Q: What does DFT (r2SCAN) give for a neutral palladium-on-indium antisite defect (Pd_In) (8-fold site) in MgPd4In3 [I4/mmm] (32-atom supercell, referenced to the pure elements)?
A: The E_form is 0.8 eV.

Task: estimate the SevenNet-0 (machine-learned potential) result for a neutral Ta-on-Ti antisite (site 2 of 2) in Ti2Nb3Ta2C7 [Cm] (42-atom cell, from the pure elements).
Answer: E_form 0.6 eV

Task: estimate the DFT-PBEsol result for a neutral silicon-site vacancy (V_Si) (site 2 of 2) in W2TiSi2C5 [P3m1] (40-atom supercell, referenced to the pure elements).
Answer: E_form 3.9 eV

Task: estimate the r2SCAN+D3(BJ) result for a neutral palladium-site vacancy (V_Pd) (next to 6 In and 6 Pd) in Pd2In [C2/m] (in the palladium-rich limit, using a cell of 36 atoms) (remark: doubtful: it includes the strain energy of another functional's geometry).
Answer: E_form 1.6 eV

Task: estimate the MACE-MPA-0+D3(BJ) (machine-learned potential) result for a neutral Sr vacancy (10-fold site) in Sr3AlO4H [I4/mcm] (36-atom cell, from the pure elements).
Answer: E_form 3.7 eV

Q: What does DFT-PBEsol give for the neutral hydrogen interstitial (H_i) in D019 Mg3Y (in the magnesium-rich limit, using a cell of 24 atoms)?
A: The E_form is -0.6 eV.

Q: What does PET-OMat-S (machine-learned potential) give for a neutral iron-site vacancy (V_Fe) in Nb2FeB2 [P4/mbm] (30-atom supercell, referenced to the pure elements)?
A: The E_form is 2.0 eV.

Q: What does r2SCAN+SOC give for a neutral bismuth-on-palladium antisite defect (Bi_Pd) (site 3 of 5) in Pd12Zn3Bi [P4/mmm] (32-atom supercell, referenced to the pure elements) (remark: doubtful: it includes the strain energy of another functional's geometry)?
A: The E_form is 0.3 eV.

Task: estimate the DFT (r2SCAN) result for a neutral Se-on-Cr antisite in CrAsSe [Pca21] (24-atom cell, from the pure elements).
Answer: E_form 2.6 eV

Task: estimate the MS-PBEl result for a neutral Ga vacancy (site 1 of 2) in CaGa4 [P-1] (25-atom cell, Ga-rich) (remark: doubtful: it includes the strain energy of another functional's geometry).
Answer: E_form 0.6 eV

Q: What does DFT (r2SCAN) give for the neutral boron interstitial (B_i) in Ca2AgN [Cmcm] (32-atom supercell, referenced to the pure elements) (remark: doubtful)?
A: The E_form is 0.4 eV.

Q: What does hybrid DFT (HSE06) give for a neutral strontium-site vacancy (V_Sr) (11-fold site) in Sr2PdGe2 [C2/m] (30-atom supercell, referenced to the pure elements) (remark: doubtful: it includes the strain energy of another functional's geometry)?
A: The E_form is 3.5 eV.

Q: What does DFT-PBEsol give for a neutral aluminum-site vacancy (V_Al) (site 3 of 3) in SrAl12 [I4/mmm] (in the aluminum-rich limit, using a cell of 52 atoms)?
A: The E_form is 0.6 eV.

Q: What does hybrid DFT (HSE06) give for a neutral thallium-site vacancy (V_Tl) in TlAsTe2 [R3m] (28-atom supercell, referenced to the pure elements) (remark: doubtful: it includes the strain energy of another functional's geometry)?
A: The E_form is 0.9 eV.

Q: What does r2SCAN+SOC give for a neutral tantalum-site vacancy (V_Ta) (next to 3 Hf, 4 Si and 8 Ta) in HfTa3Si2 [Fmm2] (36-atom supercell, referenced to the pure elements) (remark: doubtful: it includes the strain energy of another functional's geometry)?
A: The E_form is 2.8 eV.

Task: estimate the PET-MAD-S 1.6 (machine-learned potential) result for a neutral H interstitial in Zr6ZnSb2 [P31m] (27-atom cell, from the pure elements).
Answer: E_form -0.7 eV

Task: estimate the hybrid DFT (HSE06) result for a neutral germanium-site vacancy (V_Ge) (site 3 of 3) in Pd2Ni12Ge7 [P-6] (42-atom supercell, referenced to the pure elements) (remark: doubtful: it includes the strain energy of another functional's geometry).
Answer: E_form 3.0 eV

Q: What does vdW-DF2 give for a neutral Cu vacancy in NiCuSn2 [Pmma] (32-atom cell, from the pure elements) (remark: doubtful: it includes the strain energy of another functional's geometry)?
A: The E_form is -0.1 eV.

Task: estimate the hybrid DFT (HSE06) result for a neutral niobium-site vacancy (V_Nb) (next to 7 Al, 5 Co and 4 Nb) in NbCoAl [Amm2] (36-atom supercell, referenced to the pure elements) (remark: doubtful: it includes the strain energy of another functional's geometry).
Answer: E_form 3.4 eV

Task: estimate the PET-MAD-S 1.6 (machine-learned potential) result for a neutral N-on-As antisite in LaZnAsN [P63mc] (32-atom cell, from the pure elements).
Answer: E_form 2.1 eV

Task: estimate the PET-OMAD-S (machine-learned potential) result for a neutral Pd vacancy in PtPdAuBi [F-43m] (32-atom cell, from the pure elements).
Answer: E_form 0.2 eV

Task: estimate the SevenNet-l3i5 (machine-learned potential) result for a neutral tin-on-titanium antisite defect (Sn_Ti) in TiMn4Sn [F-43m] (24-atom supercell, referenced to the pure elements).
Answer: E_form 2.3 eV

Q: What does DFT (LDA) give for a neutral selenium-site vacancy (V_Se) in a sheet of Ge2SSe (32-atom supercell, referenced to the pure elements) (remark: doubtful: it includes the strain energy of another functional's geometry)?
A: The E_form is 2.1 eV.

Task: estimate the HSE06+D3(BJ) result for a neutral N interstitial in 1T-PtSe2 [P-3m1] (27-atom cell, Se-rich) (remark: doubtful: it includes the strain energy of another functional's geometry).
Answer: E_form 3.3 eV

Task: estimate the DFT-PBEsol result for a neutral zinc-site vacancy (V_Zn) (site 3 of 3) in Mn2Zn5Ga [Pbam] (32-atom supercell, referenced to the pure elements).
Answer: E_form 1.4 eV

Task: estimate the DFT-PBEsol result for a neutral manganese-on-palladium antisite defect (Mn_Pd) (site 3 of 3) in MnPd5 [Amm2] (in the palladium-rich limit, using a cell of 36 atoms).
Answer: E_form 0.1 eV

Q: What does AM05 give for a neutral phosphorus-site vacancy (V_P) in CsCaP [P4/nmm] (48-atom supercell, referenced to the pure elements) (remark: doubtful: it includes the strain energy of another functional's geometry)?
A: The E_form is 4.4 eV.

Q: What does hybrid DFT (HSE06) give for a neutral Pt vacancy (site 2 of 3) in Ca2Pt4ZnSn3 [P-4m2] (30-atom cell, from the pure elements) (remark: doubtful: it includes the strain energy of another functional's geometry)?
A: The E_form is 0.7 eV.

Task: estimate the hybrid DFT (HSE06) result for a neutral cadmium interstitial (Cd_i) in CdZn3S2Se2 [P-4m2] (32-atom supercell, referenced to the pure elements) (remark: doubtful: it includes the strain energy of another functional's geometry).
Answer: E_form 3.8 eV

Q: What does DFT-PBEsol give for a neutral zinc-site vacancy (V_Zn) in Ba2Zn2AsSbF2 [P4mm] (32-atom supercell, referenced to the pure elements) (remark: doubtful)?
A: The E_form is 1.2 eV.

Q: What does DFT (r2SCAN) give for the neutral oxygen interstitial (O_i) in Ga5AlSb6 [Pmm2] (24-atom supercell, referenced to the pure elements)?
A: The E_form is -2.1 eV.

Task: estimate the PET-OMat-S (machine-learned potential) result for a neutral I vacancy in Cd4AsSe2I [I-42m] (32-atom cell, from the pure elements).
Answer: E_form 2.2 eV